DFT results

| crystal | symmetry | system | theory | result |
|---|---|---|---|---|
| B2 Ir2 Nd1 | Fddd | - | PBE | V/N 15.2 Å³ per atom |
| Al1 Ba2 H7 | C2/c | gap: G0W0, wavelength: 589, thickness: 500 | an independent-particle absorption spectrum (r2SCAN, shifted to G0W0's gap) | computed absorption onset relative to the band gap 0.15 eV; n(589 nm) 1.92; optical anisotropy Δn (589 nm) 0.033 |
| Cr4 F13 Tl3 | I4/mmm | - | HSE06 | computed band gap 3.50 eV |
| KLiCdS2 | P2/m | - | r2SCAN+rVV10 | V/N 22.8 Å³ per atom |
| NaLi5B2N4 | P2/m | - | r2SCAN | computed direct band gap 3.29 eV |
| B1 Nb2 Sn1 | P63/mmc | - | r2SCAN | magnetization M 0.00 μB per atom |
| Ga3 Ir1 Se3 | Pmn21 | - | r2SCAN+rVV10 | magnetization M 0.00 μB per atom |
| As1 Au1 Se1 | P21/c | - | r2SCAN+rVV10 | V/N 23.9 Å³ per atom |
| O4 Ti1 V1 | P2/c | - | r2SCAN+U | largest atom-resolved magnetic moment 0.79 Bohr magnetons; magnetic polarization J 0.19 T; energy of the lowest non-ferromagnetic order relative to the ferromagnetic state 2 meV per magnetic atom |
| TiWBe4B4 | Cmmm | - | r2SCAN | compression modulus 225 GPa |
| K1 Na2 Ni3 O6 | C2/m | - | r2SCAN+U | V/N 10.5 Å³ per atom |
| As2 Fe1 Mn3 | P-4m2 | - | r2SCAN | magnetization M 0.00 μB per atom |